First-principles data

r²SCAN on HSE06 geometries run on α-Al2O3 [R-3c], phosphorus-on-oxygen substitution, charge 0, spin 1/2, about C2 symmetry, nucleus: O with 4 Al at 1.86 to 2.03 Å, 2.73 Å from the atom with the most spin, mean of 2 alike finished: oxygen-17 quadrupole coupling constant (QCC) = 3.16 MHz, net unpaired spin inside the atomic Voronoi polyhedron = 0.026 electrons
r²SCAN on HSE06 geometries run on quartz (SiO2) [P3_221], vanadium-on-silicon substitution, charge 0, spin 1/2, about C2 symmetry, nucleus: O with 2 Si at 1.61 Å, 3.99 Å from the atom with the most spin, mean of 2 alike finished: oxygen-17 quadrupole coupling constant (QCC) = -5.00 MHz, net unpaired spin inside the atomic Voronoi polyhedron = -0.001 electrons
r²SCAN on HSE06 geometries run on monoclinic HfO2, oxygen monovacancy complexed with a magnesium-on-hafnium substitution, charge -1, spin 1/2, on the O site with 3 Hf at a mean 2.08 Å, about C1 symmetry, nucleus: O with 2 Hf at 1.98 to 2.07 Å and 1 Mg at 2.03 Å, 3.94 Å from the atom with the most spin finished: oxygen-17 quadrupole coupling constant (QCC) = 0.68 MHz, net unpaired spin inside the atomic Voronoi polyhedron = 0.020 electrons